We ran GGA-PBEsol on the band of the antisymmetric deformation of CH3 bonded to Si (6 modes per cell) at the reacting site before the step O-SiMe3* + MoO2Cl2 → O-MoO2Cl* + SiMe3Cl (earlier: SiMe3(NMe2) binds at O-H and loses NMe2 as HNMe2) on α-cristobalite SiO2(101) with 4.9 single silanols per nm² (1.6 nm² cell) (remark: not checked against measurements; rough, from few k-points) and found that its infrared intensity (per cell, summed over both in-plane directions) is 6.3 km/mol.